DFT results

Compound, Symmetry, Functional, Onset of direct absorption at 1 per μm [eV], Computed onset above band gap [eV], Onset of direct absorption at 10 per μm [eV], Direct absorption at 589 nm [per μm], Efficiency of an ideal solar cell 0.5 μm thick by direct absorption [%]
rhombohedral Zn₂LaCsBr₈, No. 148, r2SCAN+rVV10 shifted to the HSE06 gap, 4.43, 0.17, 5.25, 0.00, 0.0